Computed values

We ran r2SCAN+rVV10 on the (001) face of monoclinic ZnIn2Ga2As4Te (Cm) and found that its surface energy σ is 0.79 J/m^2.
When the (100) face of orthorhombic Pb4Sn2Ta2O13 (Imm2) is calculated with DFT-r2SCAN, the surface energy σ is 0.94 J/m^2.